Calculated properties

crystal  symmetry  system  theory  result
TaPd2  Cmcm  -  PBEsol  density of states within about 0.4 eV of the Fermi energy 0.574 states/eV per atom
magnesium yttrium silicide (Mg2YSi2)  P4/mmm, tetragonal  -  optB88-vdW  density of states within about 0.4 eV of the Fermi energy 0.324 states/eV per atom
Pt-Pd-Au compound Pt2PdAu3  P-3m1, trigonal  -  PBEsol  density of states within about 0.4 eV of the Fermi energy 0.706 states/eV per atom; isotropic shear modulus μ (Hill approximation) 48.36 GPa; E_VRH 135.0 GPa; elastic constant C11 319.2 GPa; elastic constant C12 177.7 GPa; elastic constant C13 164.7 GPa
SiC  Ama2  -  PBEsol  density of states within about 0.4 eV of the Fermi energy 0.185 states/eV per atom
Rh3Pd3Zn3InGa2  Cmm2, orthorhombic  at p = 8 GPa  rMS-RPBEl  density of states within about 0.4 eV of the Fermi energy 0.321 states/eV per atom
Ag-Pt-Au compound Ag10PtAu  Fmmm, orthorhombic  +1.5% biaxial strain parallel to (100)  HSEsol  density of states within about 0.4 eV of the Fermi energy 0.233 states/eV per atom; elastic strain energy 4.530 meV atom⁻¹; average in-plane stress (σ_xx + σ_yy)/2 (tensile > 0) 2.900 GPa
zirconium titanium oxide (ZrTi2O)  Cmmm, orthorhombic  -  BLYP  density of states within about 0.4 eV of the Fermi energy 0.687 states/eV per atom
V-Mo-Mn-Cr compound V6Mo3MnCr2  Cmmm, orthorhombic  -1.2% axial strain in the [010] direction  SCAN+rVV10  density of states within about 0.4 eV of the Fermi energy 0.747 states/eV per atom
tantalum niobium carbide (TaNb3C4)  I4/mmm, tetragonal  -  WC  density of states within about 0.4 eV of the Fermi energy 0.358 states/eV per atom
Al3InPAs3  Cm, monoclinic  -  AM05  density of states within about 0.4 eV of the Fermi energy 0.400 states/eV per atom
HfRh2Ga  I4/mmm  -  vdW-DF-C09  density of states within about 0.4 eV of the Fermi energy 0.570 states/eV per atom
Ag-Pd compound AgPd  P4/mmm, tetragonal  superlattice with 3/3 periodicity  HSE12s  density of states within about 0.4 eV of the Fermi energy 0.560 states/eV per atom
Ir2SbAsTe2  Pm, monoclinic  -  PBEsol  density of states within about 0.4 eV of the Fermi energy 0.093 states/eV per atom; highest Gamma-point phonon wavenumber of the calculated cell 251.9 cm-1; alloy formation enthalpy from the Pmn21 parent compounds IrAsTe and IrSbTe 21.86 meV atom⁻¹
Cd6S3SeTe2  C2/m, monoclinic  -  r2SCAN  density of states within about 0.4 eV of the Fermi energy 0.153 states/eV per atom
Co-In compound Co5In3  Im-3m, cubic  -  HSE06  density of states within about 0.4 eV of the Fermi energy 0.287 states/eV per atom; spin polarization ratio near the Fermi energy -36.56 %; largest on-site spin moment 2.114 μ_B
SrTl2P2  C2/m  -  LDA  density of states within about 0.4 eV of the Fermi energy 0.093 states/eV per atom